Computed values

Formula, Space group, Functional, Remark, Mixing energy relative to Ba₂SnTiO₆ and Ba₂ZrTiO₆ in the Amm2 structure [meV atom⁻¹]
Ba4ZrSnTi2O12, Pmm2, DFT-PBE, doubtful: it includes the strain energy of another functional's geometry, -12.20